{"formula": "Cu4Al", "sg": "P213", "case": "(111) surface", "xc": "the study of adsorption in BEEF-vdW (on RPBE's structures)", "BEEF-vdW ensemble uncertainty in the S adsorption energy [eV]": 0.12}